Computed values

r2SCAN+rVV10 predicts that C4H6CdClN2O4P (P-1) has a C24 of 9.1 GPa, a C25 of 1.0 GPa, a C26 of -15.5 GPa, a C34 of -0.1 GPa, a C35 of 6.8 GPa and a C36 of 0.6 GPa.

r2SCAN gives malayaite (CaSnSiO5) a Sn 5s electron count per atom (filled states) of 0.6, a centre of gravity of the occupied Sn 5s states with respect to the top of the valence band of -6.73 eV, a Sn 5p electron count per atom (filled states) of 0.9, a centre of gravity of the occupied Sn 5p states with respect to the top of the valence band of -4.11 eV, a Si 3p electron count per atom (filled states) of 0.9 and a centre of gravity of the occupied Si 3p states with respect to the top of the valence band of -3.89 eV.

r2SCAN shifted to the HSE06 gap gives SrSbO2Te (Cmcm) a refractive index along the a axis at 589 nm of 0.60, a real part of the refractive index for E ∥ b at 589 nm of 2.31 and a refractive index at 589 nm for light polarized along c of 0.45.

GW (G₀W₀@r2SCAN) predicts that Pt2SnSe6 (C2/m) has a calculated band gap of 1.15 eV.

r2SCAN shifted to the HSE06 gap predicts that Y2SCl4 (C2/c) has a real part of the refractive index for E ∥ b at 589 nm of 2.07, a refractive index n at 4° from [100] (λ = 589 nm) of 2.10 and a 589 nm index of refraction with vibration direction nearly normal to (001) of 2.15.

r2SCAN predicts that YbPt (Pnma) has a free-carrier plasma energy without interband screening of 2.03 eV, a smallest principal Drude plasma energy ħω_p of 1.63 eV, a solar-weighted absorptance of an optically thick sample of 46 %, a daylight transmittance of a 10 nm film of 24 % and an interband ε2 averaged over 800–2500 nm of 30.

r2SCAN predicts that SrHClF2 (P2_1/m) has a formation enthalpy of -2.83 eV per atom.

r2SCAN gives Cd2PdPuO6 (C2/m) a splitting between the top valence band and the next same-spin band of 0.03 eV.